Calculated properties

gaseous Se(SiH3)2, name: bis(silyl)selenium; binary-encounter-Bethe (BEB) theory on G0W0 levels//ωB97X-D3(BJ) (remark: not checked against measurements); total ionisation cross section σ$_{ion}$ for 70 eV electrons: 13.6 Å²; total ionisation cross section σ$_{ion}$ for 100 eV electrons: 12.5 Å²; total ionisation cross section σ$_{ion}$ for 200 eV electrons: 9.11 Å²; total ionisation cross section σ$_{ion}$ for 500 eV electrons: 4.99 Å²; total ionisation cross section σ$_{ion}$ for 1000 eV electrons: 2.94 Å²
gaseous SnH(OH)2, name: hydridodihydroxotin; binary-encounter-Bethe (BEB) theory on G0W0 levels//ωB97X-D3(BJ) (remark: not checked against measurements); total ionisation cross section σ$_{ion}$ for 70 eV electrons: 8.42 Å²; total ionisation cross section σ$_{ion}$ for 100 eV electrons: 8.26 Å²; total ionisation cross section σ$_{ion}$ for 200 eV electrons: 6.67 Å²; total ionisation cross section σ$_{ion}$ for 500 eV electrons: 3.97 Å²; total ionisation cross section σ$_{ion}$ for 1000 eV electrons: 2.42 Å²
gaseous Co(SiCl3), name: (trichlorosilyl)cobalt; binary-encounter-Bethe (BEB) theory on G0W0 levels//ωB97X-D3(BJ) (remark: not checked against measurements); total ionisation cross section σ$_{ion}$ for 70 eV electrons: 18.3 Å²; total ionisation cross section σ$_{ion}$ for 100 eV electrons: 17.7 Å²; total ionisation cross section σ$_{ion}$ for 200 eV electrons: 14.1 Å²; total ionisation cross section σ$_{ion}$ for 500 eV electrons: 8.50 Å²; total ionisation cross section σ$_{ion}$ for 1000 eV electrons: 5.24 Å²
gaseous SnMeI, name: iodo(methyl)tin; binary-encounter-Bethe (BEB) theory on G0W0 levels//ωB97X-D3(BJ) (remark: not checked against measurements); total ionisation cross section σ$_{ion}$ for 70 eV electrons: 13.6 Å²; total ionisation cross section σ$_{ion}$ for 100 eV electrons: 12.4 Å²; total ionisation cross section σ$_{ion}$ for 200 eV electrons: 8.93 Å²; total ionisation cross section σ$_{ion}$ for 500 eV electrons: 4.88 Å²; total ionisation cross section σ$_{ion}$ for 1000 eV electrons: 2.87 Å²
gaseous Mn(OH)(hfac), name: (hexafluoroacetylacetonato)(hydroxo)manganese; binary-encounter-Bethe (BEB) theory on G0W0 levels//ωB97X-D3(BJ) (remark: not checked against measurements); total ionisation cross section σ$_{ion}$ for 70 eV electrons: 22.1 Å²; total ionisation cross section σ$_{ion}$ for 100 eV electrons: 23.3 Å²; total ionisation cross section σ$_{ion}$ for 200 eV electrons: 21.0 Å²; total ionisation cross section σ$_{ion}$ for 500 eV electrons: 13.8 Å²; total ionisation cross section σ$_{ion}$ for 1000 eV electrons: 8.74 Å²
gaseous WO2(OH), name: hydroxodioxotungsten; binary-encounter-Bethe (BEB) theory on G0W0 levels//ωB97X-D3(BJ) (remark: not checked against measurements); total ionisation cross section σ$_{ion}$ for 70 eV electrons: 9.55 Å²; total ionisation cross section σ$_{ion}$ for 100 eV electrons: 9.69 Å²; total ionisation cross section σ$_{ion}$ for 200 eV electrons: 8.24 Å²; total ionisation cross section σ$_{ion}$ for 500 eV electrons: 5.12 Å²; total ionisation cross section σ$_{ion}$ for 1000 eV electrons: 3.18 Å²
gaseous SnEtCl, name: chloro(ethyl)tin; binary-encounter-Bethe (BEB) theory on G0W0 levels//ωB97X-D3(BJ) (remark: not checked against measurements); total ionisation cross section σ$_{ion}$ for 70 eV electrons: 14.3 Å²; total ionisation cross section σ$_{ion}$ for 100 eV electrons: 13.4 Å²; total ionisation cross section σ$_{ion}$ for 200 eV electrons: 10.1 Å²; total ionisation cross section σ$_{ion}$ for 500 eV electrons: 5.67 Å²; total ionisation cross section σ$_{ion}$ for 1000 eV electrons: 3.38 Å²
gaseous SeHEt, name: ethylhydridoselenium; binary-encounter-Bethe (BEB) theory on G0W0 levels//ωB97X-D3(BJ) (remark: not checked against measurements); total ionisation cross section σ$_{ion}$ for 70 eV electrons: 11.0 Å²; total ionisation cross section σ$_{ion}$ for 100 eV electrons: 10.4 Å²; total ionisation cross section σ$_{ion}$ for 200 eV electrons: 7.86 Å²; total ionisation cross section σ$_{ion}$ for 500 eV electrons: 4.45 Å²; total ionisation cross section σ$_{ion}$ for 1000 eV electrons: 2.66 Å²
gaseous PtCp(OH), name: (cyclopentadienyl)(hydroxo)platinum; binary-encounter-Bethe (BEB) theory on G0W0 levels//ωB97X-D3(BJ) (remark: not checked against measurements); total ionisation cross section σ$_{ion}$ for 70 eV electrons: 21.4 Å²; total ionisation cross section σ$_{ion}$ for 100 eV electrons: 20.9 Å²; total ionisation cross section σ$_{ion}$ for 200 eV electrons: 16.8 Å²; total ionisation cross section σ$_{ion}$ for 500 eV electrons: 9.98 Å²; total ionisation cross section σ$_{ion}$ for 1000 eV electrons: 6.08 Å²
gaseous Pd(PF3)3, name: tris(trifluorophosphine)palladium; binary-encounter-Bethe (BEB) theory on G0W0 levels//ωB97X-D3(BJ) (remark: not checked against measurements); total ionisation cross section σ$_{ion}$ for 70 eV electrons: 22.5 Å²; total ionisation cross section σ$_{ion}$ for 100 eV electrons: 23.7 Å²; total ionisation cross section σ$_{ion}$ for 200 eV electrons: 21.2 Å²; total ionisation cross section σ$_{ion}$ for 500 eV electrons: 13.7 Å²; total ionisation cross section σ$_{ion}$ for 1000 eV electrons: 8.69 Å²
gaseous Si(OH)2(OEt), name: ethoxodihydroxosilicon; binary-encounter-Bethe (BEB) theory on G0W0 levels//ωB97X-D3(BJ) (remark: not checked against measurements); total ionisation cross section σ$_{ion}$ for 70 eV electrons: 14.3 Å²; total ionisation cross section σ$_{ion}$ for 100 eV electrons: 14.3 Å²; total ionisation cross section σ$_{ion}$ for 200 eV electrons: 11.7 Å²; total ionisation cross section σ$_{ion}$ for 500 eV electrons: 7.05 Å²; total ionisation cross section σ$_{ion}$ for 1000 eV electrons: 4.31 Å²
gaseous ZrO2, name: zirconium dioxide; binary-encounter-Bethe (BEB) theory on G0W0 levels//ωB97X-D3(BJ) (remark: not checked against measurements); total ionisation cross section σ$_{ion}$ for 70 eV electrons: 9.23 Å²; total ionisation cross section σ$_{ion}$ for 100 eV electrons: 9.16 Å²; total ionisation cross section σ$_{ion}$ for 200 eV electrons: 7.55 Å²; total ionisation cross section σ$_{ion}$ for 500 eV electrons: 4.58 Å²; total ionisation cross section σ$_{ion}$ for 1000 eV electrons: 2.81 Å²
gaseous MgCpPh, name: (cyclopentadienyl)(phenyl)magnesium; binary-encounter-Bethe (BEB) theory on G0W0 levels//ωB97X-D3(BJ) (remark: not checked against measurements); total ionisation cross section σ$_{ion}$ for 70 eV electrons: 29.5 Å²; total ionisation cross section σ$_{ion}$ for 100 eV electrons: 28.2 Å²; total ionisation cross section σ$_{ion}$ for 200 eV electrons: 21.8 Å²; total ionisation cross section σ$_{ion}$ for 500 eV electrons: 12.6 Å²; total ionisation cross section σ$_{ion}$ for 1000 eV electrons: 7.58 Å²
gaseous CrI3, name: chromium triiodide; binary-encounter-Bethe (BEB) theory on G0W0 levels//ωB97X-D3(BJ) (remark: not checked against measurements); total ionisation cross section σ$_{ion}$ for 70 eV electrons: 19.5 Å²; total ionisation cross section σ$_{ion}$ for 100 eV electrons: 18.1 Å²; total ionisation cross section σ$_{ion}$ for 200 eV electrons: 13.6 Å²; total ionisation cross section σ$_{ion}$ for 500 eV electrons: 7.70 Å²; total ionisation cross section σ$_{ion}$ for 1000 eV electrons: 4.61 Å²
gaseous TaF3(OH), name: trifluoro(hydroxo)tantalum; binary-encounter-Bethe (BEB) theory on G0W0 levels//ωB97X-D3(BJ) (remark: not checked against measurements); total ionisation cross section σ$_{ion}$ for 70 eV electrons: 9.35 Å²; total ionisation cross section σ$_{ion}$ for 100 eV electrons: 9.80 Å²; total ionisation cross section σ$_{ion}$ for 200 eV electrons: 8.75 Å²; total ionisation cross section σ$_{ion}$ for 500 eV electrons: 5.66 Å²; total ionisation cross section σ$_{ion}$ for 1000 eV electrons: 3.57 Å²
gaseous AlMe2(acac), name: (acetylacetonato)dimethylaluminium; binary-encounter-Bethe (BEB) theory on G0W0 levels//ωB97X-D3(BJ) (remark: not checked against measurements); total ionisation cross section σ$_{ion}$ for 70 eV electrons: 24.9 Å²; total ionisation cross section σ$_{ion}$ for 100 eV electrons: 24.3 Å²; total ionisation cross section σ$_{ion}$ for 200 eV electrons: 19.3 Å²; total ionisation cross section σ$_{ion}$ for 500 eV electrons: 11.4 Å²; total ionisation cross section σ$_{ion}$ for 1000 eV electrons: 6.90 Å²